r²SCAN+rVV10 run on hydroxylated monoclinic ZrO2(-111), with 4.5 bridging OH per nm², reaction O-H* + O-Hf(C5H5)(NMe2)2* → (O)2Hf(C5H5)(NMe2)* + HNMe2 (later ligand exchange; following O-H* + HfCp(NMe2)3 → O-Hf(C5H5)(NMe2)2* + HNMe2; the grafted Hf is bonded to two O of the surface), 1.33 nm² cell finished: R(H-N) in the transition-state geometry, new bond = 1.41 Å, TS bond length of the O–H bond that is cleaved = 1.13 Å, TS bond length of the Hf–N bond that is cleaved = 2.25 Å, lower bound on the imaginary mode frequency at the first-order saddle point = 363 cm^-1
r²SCAN+rVV10 run on amorphous Si3N4 with 4.3 NH2 and 4.3 NH per nm², reaction N-H* + SiMe3(NMe2) → N-SiMe3* + HNMe2 (first ligand exchange), surface cell area 1.16 nm² (remark: one patch of a glass that a learned potential made) finished: R(H-N) in the transition-state geometry, new bond = 1.10 Å, R(Si-N) in the transition-state geometry, new bond = 2.40 Å, TS bond length of the N–H bond that is cleaved = 1.58 Å, TS bond length of the Si–N bond that is cleaved = 1.89 Å, lower bound on the imaginary mode frequency at the first-order saddle point = 190 cm^-1
r²SCAN+rVV10 run on hydroxylated (101) surface of α-cristobalite SiO2, 4.9 OH nm⁻², all single silanols, reaction O-H* + SiH3(NiPr2) → O-SiH3* + HNiPr2 (first ligand exchange), surface cell area 1.63 nm² finished: R(H-N) in the transition-state geometry, new bond = 1.05 Å, R(Si-O) in the transition-state geometry, new bond = 2.42 Å, TS bond length of the O–H bond that is cleaved = 1.73 Å, TS bond length of the Si–N bond that is cleaved = 1.87 Å, lower bound on the imaginary mode frequency at the first-order saddle point = 105 cm^-1